Formula  Case  Theory  Remark  Nuclear quadrupole interaction constant C_Q(¹¹⁵In) [MHz]  η (EFG)
amorphous InGaZnO4 of low density (5.24 g/cm³)  In atom (neighbours O at 2.11, 2.16, 2.19 and 2.29 Å; H at 1.77 Å; nearest metal Zn at 3.12 Å; 1.77 Å from the defect) at interstitial H (charge -1; as H on metal; nearest metals In at 1.8 Å, In at 2.9 Å, Zn at 3.3 Å, In at 3.4 Å and Zn at 3.5 Å)  HSE06 on r²SCAN geometries  such values missed their lab check, which had only other elements; a learned potential made the glass; usually not the lowest form at this charge  -334  0.76
amorphous phase of In-Ga-Zn-O with 4:2:3 cation stoichiometry  In atom (neighbours O at 2.03, 2.14, 2.14 and 2.23 Å; H at 1.86 Å; nearest metal Ga at 3.12 Å; 1.86 Å from the defect) at an O vacancy holding one H (charge +1; as H on metal; the missing O was bonded to 3 In; nearest metals In at 2.0 Å, In at 2.2 Å, In at 2.2 Å, Ga at 3.0 Å and Zn at 3.1 Å)  HSE06 on r²SCAN geometries  such values missed their lab check, which had only other elements; a learned potential made the glass  257  0.62
amorphous In<sub>2</sub>O<sub>3</sub> (a-In<sub>2</sub>O<sub>3</sub>)  In atom (with a share of the trapped electrons; neighbours O at 2.07, 2.12, 2.20, 2.39 and 2.51 Å; nearest metal In at 2.87 Å; 1.84 Å from the defect) at an O vacancy (charge 0; the missing O was bonded to 4 In; nearest metals In at 1.6 Å, In at 1.8 Å, In at 2.2 Å, In at 2.5 Å and In at 3.6 Å)  r²SCAN  such values missed their lab check, which had only other elements; a learned potential made the glass  -239  0.45